Calculated properties

r2SCAN+rVV10 with HSE06 band edges run on Fm-3m Li2S(110) on I-42d ZnGeAs2(110) finished: valence offset (film less substrate) = -2.34 eV, conduction offset (film less substrate) = 0.960 eV
r2SCAN+rVV10 with HSE06 band edges run on P4mm BaTiO3(100) on F-43m ZnSe(100), fit 2 finished: valence offset (film less substrate) = -1.70 eV, conduction offset (film less substrate) = -0.762 eV
r2SCAN with HSE06 band edges run on CdS(0001) with a Ti₅Si₃ overlayer (remark: this method failed a lab check: a barrier's change between two contacts on one III–V crystal; this method failed a lab check: a barrier's change between two nitrides or other such compounds on Si or Ge) finished: electron barrier = -0.844 eV, hole barrier = 3.01 eV
r2SCAN+rVV10 run on bcc W(110)/MgS(100) finished: shortest distance across = 2.68 Å, interface dipole = 2.19 eV
HSE06 + SOC run on interface of InAs₀.₈₁₂₅P₀.₁₈₇₅ with AlSb grown on GaSb(001) finished: electron barrier from the first layer into the second = 1.31 eV, hole barrier from the first layer into the second = -0.243 eV, calculated first layer's gap = 0.393 eV, calculated second layer's gap = 1.46 eV
r2SCAN with HSE06 band edges run on GaPt on amorphous Al2O3 (remark: a learned potential made the glass; doubtful) finished: hole barrier = 4.04 eV
r2SCAN+rVV10 with HSE06 band edges run on InSb(100)/Mg₂NF(001) finished: valence offset (film less substrate) = 1.87 eV, conduction offset (film less substrate) = -1.71 eV
r2SCAN+rVV10 run on GaSb(110)/LaYO₃(001) finished: work of separation = 1.40 J/m², shortest distance across = 1.92 Å
r2SCAN+rVV10 run on I4/mmm In(110) on P42/mnm SnO2(100), fit 4 (remark: this method failed a lab check: work of separation) finished: work of separation = 1.02 J/m²
r2SCAN+rVV10 run on LiCl(100)/BaZnOS(011) finished: work of separation = 0.362 J/m², shortest distance across = 2.52 Å, interface dipole = 0.419 eV
r2SCAN+rVV10 with HSE06 band edges run on Fm-3m CsF(100) on Pm-3m SrTiO3(100) finished: valence offset (film less substrate) = -1.85 eV, conduction offset (film less substrate) = 2.16 eV
r2SCAN+rVV10 run on bcc W(110)/SrPd₂(110) finished: work of separation = 3.49 J/m², shortest distance across = 2.49 Å, contact potential = 1.09 eV